Computed values

[rev-vdW-DF2] α-cristobalite SiO2(101) with a single-silanol density of 4.9 nm⁻², band of the skeletal bend at N bonded to two C and Hf (mixed with the Hf-N stretch of N bonded to two C and Hf; one mode per cell) at the reacting site after the step Hf-O-H* + Hf(NMe2)4 → Hf-O-Hf(NMe2)3* + HNMe2 (earlier: HfCl4 binds at O-H and loses Cl as HCl, then H2O replaces the grafted group's Cl with OH, releasing HCl (three times)), cell area 1.6 nm² (remark: such values missed their lab check in r2SCAN+rVV10; the product may have lower forms): harmonic wavenumber = 471 cm-1
[r²SCAN] tantalum carbide Ta2C (P-3m1, trigonal), diffusion of interstitial fluorine, highest saddle point for 3D diffusion, F coordinated by 4 Ta and 1 C, host C displaced from lattice sites: F Bader charge = -0.85 e, volume of the F atom's Bader basin = 7.6 Å³